Simulation summary

Formula & Space group & Theory & Remark & ΔH$_f$ [eV per atom] \\
\hline
HfZrBiSb & P-3m1 & PET-OMAD-S (machine-learned potential) & - & -0.4 \\
Ni$_3$Au$_2$CuSn$_6$ & P-3m1 & LDA & doubtful: it includes the strain energy of another functional's geometry & -0.2 \\
ScAlV2O8 & I-4m2 & r²SCAN & - & -2.9 \\
Fe2Co5RuGa8 & I4/mmm & MACE-MPA-0 (machine-learned potential) & - & -0.2 \\